DFT results

compound & symmetry & system & functional & remark & result \\
\hline
Ba₂Au₄GaGe₃ & No. 115 & - & PBEsol & - & electronic density of states near the Fermi level (within about 0.4 eV) 0.471 states/eV per atom \\
ScCoTiSi₂ & No. 12 & - & LDA & - & electronic density of states near the Fermi level (within about 0.4 eV) 0.677 states/eV per atom \\
TiAl₅ & No. 65 & neutral aluminum vacancy (site 1 of 3), 36-atom cell & PBEsol & - & electronic density of states near the Fermi level (within about 0.4 eV) 0.569 states/eV per atom \\
Pt₂GaSi & No. 11 & neutral silicon vacancy, 32-atom cell & rev-vdW-DF2 & - & electronic density of states near the Fermi level (within about 0.4 eV) 0.312 states/eV per atom \\
ordered HfTa₀.₅Nb₀.₅C₂ & No. 166 & neutral tantalum vacancy, 32-atom cell & PBEsol & doubtful: the average over energy may be far from the value at the Fermi level itself, and can even change the other way & electronic density of states near the Fermi level (within about 0.4 eV) 0.304 states/eV per atom \\
RuNi3Al4 & Cmmm & Pt substituting for Ru, 1 in 4 & PBEsol & - & electronic density of states near the Fermi level (within about 0.4 eV) 0.465 states/eV per atom \\
Ag5InSn & P4/mmm & neutral In vacancy, 28-atom cell & r2SCAN & doubtful & electronic density of states near the Fermi level (within about 0.4 eV) 0.356 states/eV per atom \\
SrCa₂ZnN & No. 47 & - & HSEsol & - & electronic density of states near the Fermi level (within about 0.4 eV) 0.530 states/eV per atom \\
HfFe₂Ni₃ & No. 44 & - & PBEsol & - & electronic density of states near the Fermi level (within about 0.4 eV) 0.955 states/eV per atom; electron spin polarization in an energy window around E_F -43.92 %; Hill shear modulus 91.31 GPa; modulus of elasticity (Hill average) 237.6 GPa; Γ-point frequency of the computational cell's topmost phonon branch 398.1 1/cm; maximum site-projected spin moment 2.119 Bohr magnetons \\
Cs₃PtO₄ & No. 139 & selenium replacing oxygen, 1 in 16 & HSE06 & doubtful: the cells may differ in a second way, such as a distortion that only some of them made, so their differences needn't come from the stated change & electronic density of states near the Fermi level (within about 0.4 eV) 0.571 states/eV per atom \\
americium antimonide & No. 166 & cadmium replacing antimony, 1 in 14 & r2SCAN & doubtful & electronic density of states near the Fermi level (within about 0.4 eV) 2.073 states/eV per atom \\
MoRu4Al3 & P4/mmm & - & LDA & - & electronic density of states near the Fermi level (within about 0.4 eV) 0.458 states/eV per atom \\
rhodium metal & - & substitutional lead atom, 1 in 27 & r²SCAN+rVV10 & - & electronic density of states near the Fermi level (within about 0.4 eV) 1.380 states/eV per atom \\
CdAs4 & P21/c & - & BEEF-vdW & - & electronic density of states near the Fermi level (within about 0.4 eV) 0.112 states/eV per atom \\
Ag10In3SnSb2 & Pm & neutral Ag vacancy (site 1 of 10), 32-atom cell & r2SCAN & - & electronic density of states near the Fermi level (within about 0.4 eV) 0.311 states/eV per atom \\
NbIrCo₂ & No. 123 & neutral cobalt vacancy, 32-atom cell & HSE06 & - & electronic density of states near the Fermi level (within about 0.4 eV) 0.352 states/eV per atom \\
Y5TiN6 & C2/m & P substituting for N (site 1 of 2), 1 in 18 & r2SCAN & - & electronic density of states near the Fermi level (within about 0.4 eV) 0.172 states/eV per atom \\
Si₅C & No. 36 & - & r2SCAN & - & electronic density of states near the Fermi level (within about 0.4 eV) 0.063 states/eV per atom \\
TiMo₂Al₂ & No. 127 & neutral boron interstitial, 30-atom cell & PBEsol & - & electronic density of states near the Fermi level (within about 0.4 eV) 0.524 states/eV per atom \\
Pd₂Sn & No. 189 & - & LDA & - & electronic density of states near the Fermi level (within about 0.4 eV) 0.302 states/eV per atom \\
AgGa₂Al₅ & No. 12 & - & PBEsol & - & electronic density of states near the Fermi level (within about 0.4 eV) 0.352 states/eV per atom \\
NiVO₄ & No. 74 & tantalum replacing vanadium, 1 in 6 & PBEsol & doubtful: the moment doesn't fit the electron count, so bands are partly filled on this k-mesh & electronic density of states near the Fermi level (within about 0.4 eV) 0.460 states/eV per atom; electron spin polarization in an energy window around E_F 7.52 %; net μ_spin per cell 1.16 Bohr magnetons; maximum site-projected spin moment 0.275 Bohr magnetons \\
NbW₂ & No. 164 & neutral antisite tungsten on the niobium sublattice, 36-atom cell & r²SCAN+SOC & - & electronic density of states near the Fermi level (within about 0.4 eV) 0.445 states/eV per atom \\
Pd₂Ge & No. 139 & bismuth replacing germanium, 1 in 8 & r2SCAN & - & electronic density of states near the Fermi level (within about 0.4 eV) 0.370 states/eV per atom \\
Au₅Ag₂Cu & No. 12 & neutral gold vacancy (next to 8 Au and 4 Cu), 32-atom cell & BEEF-vdW & - & electronic density of states near the Fermi level (within about 0.4 eV) 0.277 states/eV per atom \\
Sc₃ZnO & No. 221 & - & LDA & - & electronic density of states near the Fermi level (within about 0.4 eV) 0.520 states/eV per atom \\
Sr₂MgIr₄Sb₃ & No. 115 & neutral antisite magnesium on the antimony sublattice (4-fold site), 30-atom cell & r2SCAN & - & electronic density of states near the Fermi level (within about 0.4 eV) 0.456 states/eV per atom \\
WMo₂VS₈ & No. 156 & - & rVV10 & - & electronic density of states near the Fermi level (within about 0.4 eV) 0.148 states/eV per atom; electron spin polarization in an energy window around E_F -32.69 %; maximum site-projected spin moment 0.764 Bohr magnetons \\
SrLaIr & No. 11 & platinum replacing iridium, 1 in 8 & vdW-DF-C09 & - & electronic density of states near the Fermi level (within about 0.4 eV) 0.582 states/eV per atom \\
LaYSbO₂ & No. 107 & nitrogen replacing oxygen, 1 in 10 & r2SCAN & - & electronic density of states near the Fermi level (within about 0.4 eV) 0.167 states/eV per atom \\
Cr3Si-type Mo₃Sn & - & - & r2SCAN & - & electronic density of states near the Fermi level (within about 0.4 eV) 0.553 states/eV per atom \\
HfNbS₂Te₂ & No. 8 & - & HSE06+D3(BJ) & doubtful: the average over energy may be far from the value at the Fermi level itself, and can even change the other way & electronic density of states near the Fermi level (within about 0.4 eV) 0.386 states/eV per atom \\